DFT results

| formula | symmetry | case | method | remark | result |
|---|---|---|---|---|---|
| ordered Sn0.25Si0.5Ge0.25O2 | P-1, triclinic | - | PBE | - | atomic volume 9.5 A^3/atom |
| Ge3Si3N8 | Pm | neutral Ge vacancy (site 1 of 3), 28-atom cell | LDA | doubtful: the moment doesn't fit the electron count, so bands are partly filled on this k-mesh | theoretical largest energy gap near the Fermi level 2.446 eV; theoretical gap between the highest occupied and lowest unoccupied levels 0.000 eV |